Formula  Symmetry  Case  Method  Remark  Result
the gas-phase reaction W(CO)5(py) → W(CO)4(py) + CO  -  py: pyridine  PBE0-D3(BJ)  this method missed its lab check  bond dissociation energy at 298 K (as an enthalpy) 184.3 kJ mol⁻¹; reaction entropy at a temperature of 298 K and a pressure of 1 bar 163 J/(mol K)
isolated slab with 6 metal-atom layers built from bulk ferroelectric Pca21 Hf$_{0.5}$Zr$_{0.5}$O$_{2}$ in the (100) orientation  -  polar axis c, Hf and Zr in alternate planes, 1×2 cell, bare, doped with 2 Gd for Hf and 1 O vacancy per 51 Å² cell, dopants in the outermost cation layer at the face with the lower vacuum level before doping  LDA on r²SCAN+rVV10 geometries  the same calculation in r2SCAN+rVV10 missed its lab check; the doped film is only metastable; the doped film is only metastable with the dopants in the middle  segregation energy referenced to dopants in the middle of the film (negative when segregation is favored) -0.610 eV per Gd
α-quartz GeO2  P3121  F on O's site, charge 0, spin 1/2, about C1 symmetry, nucleus: O with 2 Ge at 1.73 to 1.78 Å, 1.78 Å from the atom with the most spin  r²SCAN on HSE06 geometries  this charge is never the stable one; in a test radical the isotropic part was over 25% off the all-electron value  ¹⁷O Fermi contact term -88.4 MHz; anisotropic ¹⁷O hyperfine coupling constant b (A∥ = a + 2b) -13.9 MHz
alpha-quartz SiO$_{2}$  -  Al-on-Si substitution, charge 0, spin 1/2, about C1 symmetry, nucleus: O with 2 Si at 1.60 to 1.62 Å, 2.57 Å from the atom with the most spin  PBEsol on HSE06 geometries  HSE06, which gave the structure, may spread the hole too far  ¹⁷O Fermi contact term -1.03 MHz; anisotropic ¹⁷O hyperfine coupling constant b (A∥ = a + 2b) -12.9 MHz; oxygen-17 quadrupole coupling constant (QCC) -4.87 MHz; Voronoi atomic spin population ρ 0.078 electrons
the reaction IrH(CO)4(g) + 9/4 O2(g) → Ir(s) + 4 CO2(g) + 1/2 H2O(g)  -  -  ωB97M-V with measured sublimation enthalpies  this method missed its lab check  298 K reaction enthalpy -11.28 eV
dissociation of Al(CH$_{3}$CH(CH$_{2}$)CH$_{3}$)3Cl* into Al(CH$_{3}$CH(CH$_{2}$)CH$_{3}$)2Cl* and CH$_{3}$CH(CH$_{2}$)CH$_{3}$* on Al/Rh-terminated RhAl(110)  -  -  r²SCAN+rVV10//rev-vdW-DF2  the same calculation in rev-vdW-DF2 missed its lab check  transition-state energy relative to the adsorbed reactant 0.37 eV
5-layer stack of MoS2 in AbA BcB AbA BcB CaC stacking  -  sites lettered from the bottom, anions in capitals  optB86b-vdW  not checked against measurements  average electrostatic potential at the atoms of layer 2 relative to those of layer 1 (layers numbered from the bottom) -48.9 mV; average electrostatic potential at the atoms of layer 3 relative to those of layer 2 (layers numbered from the bottom) 57.0 mV; average electrostatic potential at the atoms of layer 4 relative to those of layer 3 (layers numbered from the bottom) -58.6 mV; average electrostatic potential at the atoms of layer 5 relative to those of layer 4 (layers numbered from the bottom) -66.9 mV
Si  -  substitutional Sc dopant, in its lowest form at each charge  r2SCAN  -  defect relaxation volume for q = 0 12.9 Å³; rate of change of formation energy with (001) in-plane biaxial tensile strain at charge 0 -99 meV/%; strain sensitivity of the defect formation energy under [110] uniaxial tensile stress, signed minimum over orientations (q = 0) -51 meV/%; rate of change of the formation energy with uniaxial-stress tensile strain along [110], q = 0, highest value over orientations -42 meV/%
P42/nmc-phase Hf$_{0.5}$Zr$_{0.5}$O$_{2}$ whose cation sites are 9.38% Be and whose O sites are 4.69% vacant, the vacancies compensating the dopant  -  stress-free, one quasi-random Zr15Hf14Be3O61 cell  PBEsol  the same calculation in r2SCAN+rVV10 missed its lab check  energy relative to the polar orthorhombic Pca2_1 phase -64.9 meV per formula unit
gas-phase dissociation YMe → Y + CH3  -  -  r²SCAN-D4//ωB97X-D3(BJ)  not checked against measurements; an atom's spin-orbit lowering may be too small  bond dissociation energy at 0 K 2.48 eV
hydrogenated amorphous Si network (H$_{12}$Si$_{108}$) in which 10% of the atoms are H  -  reaction Si-Si + H2O → Si-OH + H-Si of one molecule with one Si-Si bond, at one 2.34 Å bond picked as typical, with the attacked Si bonded to 4 Si, and the leaving Si to 4 Si at angles of 106°, 106° and 109° to the bond, in the product  r²SCAN+rVV10  a learned potential made the glass; other bonds change too  net Bader charge of the silicon atom under attack 0.90 e; net atomic charge of the leaving Si from Bader analysis 0.17 e; atoms-in-molecules (AIM) net charge of the molecule's oxygen -1.48 e; QTAIM charge of the transferred H atom -0.73 e
hydroxylated wurtzite ZnO(0001), with 5.6 bridging OH per nm²  -  reaction O-H* + SnI4 → O-SnI3* + HI (first ligand exchange), 1.08 nm² cell  rev-vdW-DF2//r²SCAN+rVV10  not checked against measurements; the polar slab has an unscreened field  adsorption energy prior to reaction, negative for binding -2.52 eV; energy of the separated products relative to the separated reactants -0.77 eV; E$_{rxn}$ with the gaseous product still adsorbed, relative to the separated reactants -0.93 eV; desorption energy E$_{des}$ (gaseous product) 0.16 eV
the reaction Al(acac)(CH3)* → Al(acac)* + CH3* on Al/Ni-terminated NiAl(110)  -  acac: acetylacetonate  harmonic transition-state theory on rev-vdW-DF2  this method missed its lab check on barriers  base-10 logarithm of the forward reaction rate constant in s⁻¹ at 200 °C 2.9; base-10 logarithm of the forward reaction rate constant in s⁻¹ at 300 °C 4.5; base-10 logarithm of the forward reaction rate constant in s⁻¹ at 400 °C 5.7; log10 of the reverse rate constant in s⁻¹ at 300 °C, per site at unit coverages 10.3
single gas-phase pair of neutral Al and Pd atoms  -  lowest electronic state found, relative to the separate atoms  scalar-relativistic ωB97M-V  not checked against measurements  two-body interaction energy at 1.8 Å separation -0.620 eV; two-body interaction energy at 2 Å separation -2.094 eV
amorphous Ga-Zn-O with Ga:Zn = 1:1  -  Zn atom (neighbours O at 1.91, 1.96, 1.99 and 2.17 Å; nearest metal Ga at 2.85 Å; 4.55 Å from the defect) at an O vacancy (charge +1; the missing O was bonded to 2 Ga and 1 Zn; nearest metals Ga at 1.8 Å, Zn at 2.5 Å, Ga at 2.7 Å, Zn at 3.6 Å and Ga at 3.7 Å)  LAK on r²SCAN geometries  a learned potential made the glass; this form is never the stable one in HSE06  integrated s spin density within the atom's PAW sphere 0.003 electrons; p contribution to the atom's net spin in its projector augmented-wave (PAW) sphere 0.002 electrons; net spin of d character in the atom's projector augmented-wave sphere 0.001 electrons
AlRu  #221  Cu-on-Al substitution  PBEsol  not checked against measurements  defect formation energy relative to the lowest-energy Cu site at the Ru-rich limit where a native defect becomes spontaneous 0.00 eV; defect formation energy relative to the lowest-energy Cu site at the Al-rich limit where a native defect becomes spontaneous 2.14 eV; ΔE$_{f}$ relative to the most stable Cu site (midpoint chemical potentials) 1.00 eV
reaction Ta(NH)* → TaN* + H* on N-terminated ε-TaN(10-11)  -  -  optB88-vdW//rev-vdW-DF2  the same calculation in rev-vdW-DF2 missed its lab check  transition-state energy relative to the adsorbed reactant 0.97 eV
monoclinic β polymorph of Ga$_{2}$O$_{3}$ (C2/m) with Ga-site Ce doping (site fraction 8.33%, dopant density 3.2×10²¹/cm³)  -  periodic array of neutral dopants, site beside 6 O, at the undoped r2SCAN lattice, no spin-orbit coupling  HSE06 on r²SCAN geometries  not checked against measurements; the valence band edge is ill-defined  calculated mean energy of the majority-spin Ce f level in the gap (above the valence band edge) 3.63 eV; calculated bottom of the majority-spin Ce f level in the gap (above the valence band edge) 3.62 eV; calculated top of the majority-spin Ce f level in the gap (above the valence band edge) 3.64 eV; filling of the majority-spin Ce f level in the gap 100 %; share on Ce of the majority-spin Ce f level in the gap 98 %
a-InGaZnO (In:Ga:Zn = 2:2:1)  -  Ga atom (bonded to 4 O; 3.90 Å from the defect) at interstitial H (charge -1; as H on metal; nearest metals Ga at 1.7 Å, Zn at 1.8 Å, Zn at 2.7 Å, Ga at 3.0 Å and Ga at 3.1 Å)  LAK on r²SCAN geometries  such values missed their lab check; a learned potential made the glass; usually not the lowest form at this charge  nuclear quadrupole coupling constant C_Q of ⁷¹Ga 30.7 MHz
the reaction CH2C(C)CH* → CH2CC* + CH* on Ru(10-11)  -  -  harmonic transition-state theory on rev-vdW-DF2  this method missed its lab check on barriers  base-10 logarithm of the forward reaction rate constant in s⁻¹ at 200 °C 6.6; base-10 logarithm of the forward reaction rate constant in s⁻¹ at 300 °C 7.8; base-10 logarithm of the forward reaction rate constant in s⁻¹ at 400 °C 8.6; log10 of the reverse rate constant in s⁻¹ at 300 °C, per site at unit coverages -0.2
β-Si3N4  P63/m  vanadium (V, which isn't a vacancy) on Si's site, net spin 1 μB at charge 0 and 2 μB at charge -1  HISS  such barriers missed their lab check, and real ones can be far lower  Marcus activation energy for electron capture by the defect in charge state 0 2.45 eV; classical activation energy for hole capture at charge -1, from the CC diagram 1.17 eV; hole capture barrier from Marcus theory (initial charge state -1) 1.05 eV
Tl$_{3}$Ca$_{7}$N$_{2}$  #65  r2SCAN structure, axes c < a < b  PBEsol + Boltzmann transport with a constant mean free path  the same calculation in r2SCAN missed its lab check; may not be converged; so anisotropic that a polycrystal's value can lie far from the mean  Hall carrier concentration n$_{H}$ at 295 K (from the magnitude of the mean R$_{H}$) 1.26 ×10²² cm⁻³; μ$_{H}$(295 K) per nm of mean free path 2.14 cm² V⁻¹ s⁻¹
dissociative ionization of gaseous Mo(CO)₂(NH₃) to Mo(CO)₂⁺ + NH₃ + 2e⁻ by electron impact  -  -  PBE0-D3(BJ)//ωB97X-D3(BJ)  not checked against measurements; a ground state's spin is unsure  minimum energy thermochemically required for the reaction at 0 K 8.31 eV
5-atom Sn cluster on the bare α-Al$_{2}$O$_{3}$(0001) surface  -  lowest form found, unreacted with the surface  r²SCAN+rVV10  this method missed its lab check; the flat form isn't level  E$_{b}$ = [n E$_{adatom}$/slab − E$_{cluster}$/slab − (n − 1) E$_{slab}$]/n 1.10 eV; energy to remove one atom from the cluster as an isolated adatom 1.15 eV; E$_{b}$/n relative to isolated gas-phase atoms (positive = bound) 3.02 eV; fragmentation energy into adsorbed clusters of 3 and 2 atoms 1.47 eV
cyclo[CH(SiH)CHCHCHCH](ads) → C5H5(ads) + SiH(ads) over Ni/Si-terminated NiSi (111)  -  -  RPBE//rev-vdW-DF2  not checked against measurements  ΔE of reaction with adsorbates at infinite separation -1.04 eV
post-reaction complex of the ligand exchange MoOCl$_{3}$ + Al(CH$_{3}$)$_{3}$ → MoO(CH$_{3}$)Cl$_{2}$ + Al(CH$_{3}$)$_{2}$Cl in the gas phase  -  doublet  PBE0-D3(BJ)//ωB97X-D3(BJ)  not checked against measurements  ΔH_298 with respect to the isolated reactants -181.4 kJ mol⁻¹
gas-phase dissociative electron attachment e⁻ + Nb(O)Me3 → Nb(O)Me2 + CH3⁻  -  -  CCSD(T)//ωB97X-D3(BJ)  not checked against measurements; some of this molecule's thresholds have a large triples correction  minimum energy thermochemically required for the reaction at 0 K 3.07 eV
amorphous InGaZnO$_{4}$ (a-InGaZnO$_{4}$)  -  Zn atom (neighbours O at 1.92, 1.98, 1.99 and 2.03 Å; H at 1.71 Å; nearest metal Zn at 2.92 Å; 1.71 Å from the defect) at interstitial H (charge 0; as H on metal; nearest metals Zn at 1.7 Å, In at 2.2 Å, Ga at 2.7 Å, Ga at 3.1 Å and Ga at 3.2 Å)  LAK on r²SCAN geometries  a learned potential made the glass; the structure isn't a minimum in HSE06; this form is never the stable one in HSE06  integrated s spin density within the atom's PAW sphere -0.016 electrons; p contribution to the atom's net spin in its projector augmented-wave (PAW) sphere -0.005 electrons; net spin of d character in the atom's projector augmented-wave sphere 0.112 electrons
pre-reaction complex for the gas-phase abstraction reaction RuCl₂(CO)₃ + SiH₃ → RuCl(CO)₃ + SiH₃Cl  -  doublet spin state  ωB97X-D3(BJ)  -  interatomic distance R(Ru-Cl) for the bond cleaved during the reaction 2.37 Å; Ru–Cl Mayer BO (bond cleaved in the reaction) 0.92; r_Si–Cl (bond formed during the reaction) 2.99 Å; Si-Cl Mayer bond order (bond formed by the reaction) 0.07
SiC  #186  4H polytype, in tension along [0001], other stresses relaxed  r2SCAN  -  relative change in volume ΔV/V$_{0}$ under 1% tensile strain 0.8 %; relative change in volume ΔV/V$_{0}$ under 2.5% tensile strain 2.1 %; relative change in volume ΔV/V$_{0}$ under 5% tensile strain 4.5 %; relative change in volume ΔV/V$_{0}$ under 7.5% tensile strain 6.7 %; relative change in volume ΔV/V$_{0}$ under 10% tensile strain 9.1 %; relative change in volume ΔV/V$_{0}$ under 12.5% tensile strain 11.6 %
alpha-AlF3  R-3c  Ga on Al's site  G0W0 from r²SCAN + r²SCAN relaxation energies  an unsure finite-size correction; the host's gap may be too narrow; not converged with the cell's size; not checked against measurements  (0/2−) transition level above the valence band 11.79 eV
AgSbTe2  P4/mmm  r2SCAN structure  r²SCAN + Boltzmann transport with a constant mean free path  this method missed its lab check; without dispersion, so weakly bound layers or chains may lie too far apart; the lattice has imaginary phonons at 295 K in one or more functionals; the mean Hall coefficient's sign depends on the scattering that is assumed; may not be converged; the bands' parts of the mean Hall coefficient nearly cancel, so unequal scattering could change even its sign  295 K ordinary Hall coeff. (low field, B along a, − for electrons, + for holes) 1.05 ×10⁻¹⁰ m³/C; low-field ordinary Hall coefficient R$_{H}$ at 295 K for B ∥ c -0.187 ×10⁻¹⁰ m³/C; ordinary Hall coefficient R$_{0}$ in the weak-field limit at 295 K, averaged over directions (negative for electron-like carriers) 0.639 ×10⁻¹⁰ m³/C